FeNi3 [Cmmm] | r2SCAN | color coordinate L* 84 | CIELAB red-green coordinate a* 2 | CIE b* 3 | C*ab 3
thallium silver manganese bromide TlAgMnBr4 [P2_1/m] | r²SCAN+U+rVV10 | ΔHf -0.9 eV/atom
intermetallic BaMg6Al2 [P4/mmm] | r2SCAN | bulk modulus B0 39 GPa
cesium strontium uranium selenide Cs2SrU3Se8 [R3m] | r²SCAN+rVV10 | average volume of cesium atoms by Bader partitioning 40.3 Å^3 | average volume of strontium atoms by Bader partitioning 19.2 Å^3 | average volume of uranium atoms by Bader partitioning 21.2 Å^3 | average volume of selenium atoms by Bader partitioning 39.9 Å^3